DFT results

| Formula | Space group | Method | B rms displacement from equilibrium along a, ⟨u_a²⟩^(1/2), at 298 K [Å] | √⟨u_b²⟩ of B at 298 K [Å] | Root-mean-square displacement of boron along the c axis at 298 K [Å] | P rms displacement from equilibrium along a, ⟨u_a²⟩^(1/2), at 298 K [Å] | √⟨u_b²⟩ of P at 298 K [Å] | Root-mean-square displacement of phosphorus along the c axis at 298 K [Å] |
|---|---|---|---|---|---|---|---|---|
| BiNi2BP2O10 | P2_1/m | r2SCAN+U | 0.066 | 0.071 | 0.069 | 0.063 | 0.058 | 0.059 |